First-principles data

tetragonal CdSiN2 [I-42d] / PET-OMAD-S (machine-learned potential) / C44 116.7 GPa / isotropic Poisson ratio (VRH) 0.301 / longitudinal acoustic velocity (polycrystalline average) 6.990 km s⁻¹ / transverse wave speed cT in a polycrystalline solid 3.730 km s⁻¹ / Debye temperature from elastic wave velocities 545.6 K
Hf2ZrRuN4 [P4mm] / PET-OMat-S (machine-learned potential) / C44 105.2 GPa / isotropic Poisson ratio (VRH) 0.279 / longitudinal acoustic velocity (polycrystalline average) 6.116 km s⁻¹ / transverse wave speed cT in a polycrystalline solid 3.385 km s⁻¹ / Debye temperature from elastic wave velocities 497.8 K
Mg2ScAu [F-43m] / DFT-PBEsol / C44 65.79 GPa / ħω_p (directional average) 3.127 eV / orientation-averaged ρλ product 21.59 10⁻¹⁶ Ω m² / isotropic Poisson ratio (VRH) 0.288 / longitudinal acoustic velocity (polycrystalline average) 4.391 km s⁻¹ / transverse wave speed cT in a polycrystalline solid 2.397 km s⁻¹
tetragonal Mg4CdO5 [I4/m] / PET-MAD-S 1.6 (machine-learned potential) / C44 117.5 GPa / isotropic Poisson ratio (VRH) 0.223 / longitudinal acoustic velocity (polycrystalline average) 7.849 km s⁻¹ / transverse wave speed cT in a polycrystalline solid 4.689 km s⁻¹ / Debye temperature from elastic wave velocities 713.8 K
rhombohedral In3GaPAs3 [R3m] / PET-OMAD-S (machine-learned potential) / C44 24.01 GPa / isotropic Poisson ratio (VRH) 0.297 / empirical-model Hv 4.132 GPa / longitudinal acoustic velocity (polycrystalline average) 4.226 km s⁻¹ / transverse wave speed cT in a polycrystalline solid 2.270 km s⁻¹ / Debye temperature from elastic wave velocities 254.1 K
tetragonal RbKS [P42/mmc] / PET-OMAD-S+D3(BJ) (machine-learned potential) / C44 7.21 GPa / isotropic Poisson ratio (VRH) 0.324 / longitudinal acoustic velocity (polycrystalline average) 3.531 km s⁻¹ / transverse wave speed cT in a polycrystalline solid 1.804 km s⁻¹ / Debye temperature from elastic wave velocities 186.8 K
cubic Rb2HgSe [Fm-3m] / DFT-PBEsol / C44 13.30 GPa / isotropic Poisson ratio (VRH) 0.265 / longitudinal acoustic velocity (polycrystalline average) 2.379 km s⁻¹ / transverse wave speed cT in a polycrystalline solid 1.345 km s⁻¹ / Debye temperature from elastic wave velocities 137.8 K
tetragonal LaTaN2Te [P4mm] / DFT-PBEsol / C44 16.97 GPa / isotropic Poisson ratio (VRH) 0.343 / longitudinal acoustic velocity (polycrystalline average) 4.532 km s⁻¹ / transverse wave speed cT in a polycrystalline solid 2.215 km s⁻¹ / Debye temperature from elastic wave velocities 271.5 K